Calculated properties

a (10-1)-oriented X1-Tb2SiO5 surface was studied in DFT-r2SCAN, where its E_surf equals 0.9 J m-2.
Within DFT-r2SCAN, rhombohedral Ca21HgSn6Te28 (space group R-3) is found to have a modulus of rigidity of 24 GPa and a Young's modulus of elasticity of 61 GPa.